{"formula": "Hf3ZrO8 (hafnium zirconium oxide)", "sg": "P1, no. 1", "xc": "r2SCAN", "remark": "without LO-TO splitting", "highest Γ-point phonon frequency [cm^-1]": 737}
{"formula": "enargite-type Cu3SbS4", "case": "positive charge carriers (holes)", "xc": "r²SCAN+SOC", "remark": "The undoped crystal's own electrons and holes change the coefficient by 10 μV/K or more up to 10²⁰ per cm³ at 300 K, up to 10²⁰ at 600 K and up to 10²¹ at 900 K, and the second set's often at heavier doping and lower temperature too. Those values, of which some even have their sign reversed, hang on the gap, and on giving electrons and holes the same relaxation time. r2SCAN usually makes a gap too narrow. HSE06 gives these bands a gap of 0.49 eV", "max. power factor/τ (Seebeck magnitude ≥ 100 μV/K, T = 300 K) [×10¹⁰ W/(m K² s)]": 8.6}